Calculated properties

HSE06 predicts that Al₆Mg₂N (Fm3̄m) (using the Mg₂Sc₆N cell parameters) has a bulk elastic modulus of 7 GPa.
PBEsol gives LaSb₂O₄Cl (P4/mmm) a bulk elastic modulus of 79 GPa.
PBEsol predicts that WZr₈ (I4/mmm) (biaxial ε_∥ = -1%, (001) plane) has a density of states N(E) averaged over approximately E_F ± 0.2 eV of 1.554 states/eV per atom, a strain energy per atom of 1.466 meV per atom and a ⟨σ_∥⟩ (tension positive) of -1.006 GPa.
HSE06 gives In₅Au₃Ag₃Pd (P3m1) (using the PdNi₃Au₃In₅ cell parameters) a calculated VBM–CBM gap of 0.00 eV.
WC gives BiCaLi (P6₃/mmc) a calculated VBM–CBM gap of 0.00 eV.
SevenNet-0+D3(BJ) (machine-learned potential) gives SnRb₂Sb₂ (Ibam) (remark: without LO-TO splitting) a highest optical phonon frequency at Γ of 155 cm-1.
rev-vdW-DF2 gives SnBr₂I₂ (C2/c) (at 2 gigapascals) a volume of 34.6 Å3/atom.
PBEsol predicts that TaSi₆CGe₆ (Cm) has a volume of 19.6 Å3/atom.
PBEsol gives CuCaF₆ (R3̄) a cell length a of 5.026 angstrom, a length of lattice vector c of 14.18 angstrom, a ρ_calc of 3.495 g/cm^3 and a mean NN distance of 1.888 angstrom.
PBEsol predicts that RuCoCaGe₂ (I4̄m2) (+0.8% uniaxial deformation along [001]) has a volume of 16.9 Å3/atom.
r2SCAN predicts that IrRu8 (I4/mmm) has a density of states N(E) averaged over approximately E_F ± 0.2 eV of 0.999 states/eV per atom, a shear modulus (VRH average) of 216.0 GPa, a VRH-averaged elastic modulus E of 534.5 GPa, a single-crystal elastic constant C11 of 665.9 GPa, a single-crystal elastic constant C12 of 113.3 GPa and a single-crystal elastic constant C13 of 238.7 GPa.
PBEsol+DMFT predicts that Ti₅Co₆Ir (Cmmm) has a maximum dynamically screened moment of a d shell in the paramagnetic state of 0.286 Bohr magnetons, a maximum short-time (τ = 0) d-shell moment of 1.611 Bohr magnetons and a quasiparticle mass enhancement of 1.429.
AM05 predicts that LaY5Sb6 (C2/m) (+3% shear strain between [100] and [010]) has a calculated VBM–CBM gap of 0.00 eV.
LDA predicts that NiNa₂Cl₅ (I4mm) (remark: doubtful: it relaxed to a cell whose proportions differ from the given one's by over 8%) has a calculated VBM–CBM gap of 0.09 eV.
HSE06@PBE gives SnKAs (P6₃mc) (biaxial ε_∥ = -1%, (101̄0) plane) a calculated E_g^dir of 0.691 eV.
PBEsol predicts that Cu₂LaSi (Cmcm) has a volume of 17.8 Å3/atom.
PET-OMat-S (machine-learned potential) predicts that Ru₃MnGe₄ (R3) has a shear modulus (VRH average) of 66.80 GPa, a VRH-averaged elastic modulus E of 174.1 GPa, a single-crystal elastic constant C11 of 261.0 GPa, a single-crystal elastic constant C12 of 107.0 GPa, a single-crystal elastic constant C13 of 86.43 GPa and a single-crystal elastic constant C33 of 246.7 GPa.
HSE06 predicts that BaRbCl₃ (R3̄) has an E_form of -2.44 eV per atom.
optB88-vdW predicts that YCa₃ (Cmmm) (at 4 gigapascals) has a density of states N(E) averaged over approximately E_F ± 0.2 eV of 1.655 states/eV per atom and an average v_F of 1.588 10⁵ m/s.
HSE06 gives Ir₂SrP₂ (I4/mmm) (+3% uniaxial deformation along [110]) a density of states N(E) averaged over approximately E_F ± 0.2 eV of 0.329 states/eV per atom, a strain energy per atom of 14.87 meV per atom and a uniaxial stress σ (positive in tension) of 8.296 GPa.
WC predicts that HfSe (P6₃/mmc) (remark: doubtful) has an average v_F of 4.462 10⁵ m/s.
SOGGA predicts that Mo₂Zr₂CN₃ (Imm2) (+1% uniaxial deformation along [010]) has a density of states N(E) averaged over approximately E_F ± 0.2 eV of 0.438 states/eV per atom.
MS-PBEl predicts that Ti₂ZrCr₂CP₄ (Imm2) has a magnetic moment of 0.58 μB per atom.
HSE06+D3(BJ) predicts that C₆H₁₄P₄O₄Te₂ (P1̄) has a calculated E_g^dir of 1.241 eV and a hole conductivity effective mass (directional harmonic mean) of 1.778 m_0.
HSEsol gives Al₃RuHf₂ (P6₃/mmc) (+3.6% uniaxial deformation along [112̄0]) a density of states N(E) averaged over approximately E_F ± 0.4 eV of 0.526 states/eV per atom, a strain energy per atom of 12.65 meV per atom and a uniaxial stress σ (positive in tension) of 7.038 GPa.
r2SCAN gives PtVS₃Se (P3m1) (FM) (remark: doubtful: it includes the strain energy of another functional's geometry) an E_form of -0.67 eV per atom.
PBE0-1/3 gives Zn₂Cd₂SeTe₃ (P3m1) a calculated VBM–CBM gap of 2.14 eV.
TM predicts that Zr₃HfS₆Se₂ (P3m1) has a threshold energy for strong absorption (10 per micrometer) of 1.551 eV, a power reflection coefficient at 589 nm of 33.88 %, a real part of the complex refractive index at 589 nm of 3.466, an optical constant k at λ = 589 nm of 1.013, a real part of the complex refractive index at 193 nm of 1.945 and an optical constant k at λ = 193 nm of 2.010.
PBEsol gives Mg₂BaO₃ (Immm) a calculated VBM–CBM gap of 3.13 eV.
RPA@PBEsol gives AlCoPt (P6₃/mmc) (remark: doubtful: it includes the strain energy of another functional's geometry) an E_form of -0.44 eV per atom.
LDA gives Sn₂Ta₂S₇Se (P3m1) a volume of 20.3 Å3/atom.
PBEsol gives RuNb₃Zr (R3m) an E_form of -0.13 eV per atom.